Simulation summary

At the DFT (r2SCAN) level, C3Zr4 (C2/m) shows a mean Bader basin volume (Zr) of 15.0 Å³ and a mean Bader basin volume (C) of 15.1 Å³.
At the r2SCAN+U level, K3Tl3NiF8 (R-3m) shows a hole mass (in the ab plane) of 6.5 m_e and a hole mass (along c) of 3.6 m_e.